DFT results

At the PBE level, AlGa2InSb4 (P1, triclinic) (P1 ordered phase, 60% dissimilar pairs) shows an enthalpy of formation of -0.14 eV atom⁻¹.